DFT results

| compound | system | functional | remark | result |
|---|---|---|---|---|
| OH-terminated m-HfO2(001) (7.6 bridging OH nm⁻²) | N atom (bonded to 2 C and Hf; one of 2 alike) of intact adsorbed Hf(NMe2)4, adsorbed at a surface density of 0.95 × 10¹⁴ per cm² | HSE06 ΔSCF on r2SCAN+rVV10 geometries | its lab check passed, but had no case like this; at best metastable, as a reacted form is lower | N 1s BE (vs. E_vac of the adsorbate-free surface, one-point calibration to experiment) 402.72 eV |
| adsorbate-free β-Si3N4(0001) | surface N atom (bonded to 2 Si, and to C of the adsorbate; 0.2 Å below the adsorbate-free surface's top heavy atom) beside reacted HCOOH (split into OH (on Si) and CHO (on N and Si)), adsorbed at a surface density of 0.67 × 10¹⁴ per cm² | PBEsol ΔSCF on r2SCAN+rVV10 geometries | its lab check passed, but had no case like this; the surface is metastable, as it has a lower form; other products may be lower; less sure, as electrons probably drifted into a level that the hole pulls down | N 1s BE (vs. E_vac of the adsorbate-free surface, one-point calibration to experiment) 405.13 eV; ΔBE(N 1s) vs. the substrate peak 2.32 eV |
| α-cristobalite SiO2(101) with 4.9 NH2 per nm² | surface N atom (bonded to H and Si, and to Sn of the adsorbate; donating an H bond to N; level with the adsorbate-free surface's top heavy atom) beside the adsorbed product of the step N-H* + Sn(NMe2)4 → N-Sn(NMe2)3* + HNMe2, coverage 0.61 per nm² | PBEsol ΔSCF on r2SCAN+rVV10 geometries | its lab check passed, but had no case like this; one of several forms of this termination; the surface is metastable, as it has a lower form; the product may have lower forms | N 1s BE (vs. E_vac of the adsorbate-free surface, one-point calibration to experiment) 401.86 eV |
| clean GaN(10-10) surface | surface N atom (bonded to 3 Ga, and to Ga of the adsorbate; level with the adsorbate-free surface's top heavy atom; one of 2 alike) beside reacted GaMe3 (split into CH3Ga (on Ga and N) and 2 × CH3 (on Ga)), adsorbed at a surface density of 1.01 × 10¹⁴ per cm² | r2SCAN ΔSCF on r2SCAN+rVV10 geometries | its lab check passed, but had no case like this; other products may be lower | N 1s BE (vs. E_vac of the adsorbate-free surface, one-point calibration to experiment) 401.73 eV; ΔBE(N 1s) vs. the substrate peak -0.06 eV; initial-state part of BE(N 1s) − BE(substrate N 1s) -0.09 eV; N 1s XPS shift due to final-state effects, measured from the substrate's own peak 0.03 eV |